Calculated properties

## the transition state of the gas-phase ligand exchange GaHF2 + SiH4 → GaH2F + SiH3F, singlet path
ωB97X-D3(BJ) results
length of the Ga-F bond being cleaved: 1.93 angstrom
Ga-F Mayer bond order (breaking bond): 0.48
length of the Si-H bond being cleaved: 1.72 angstrom
Si-H Mayer bond order (breaking bond): 0.48
length of the developing gallium–hydrogen bond: 1.69 angstrom
Mayer bond order of the developing gallium–hydrogen bond: 0.47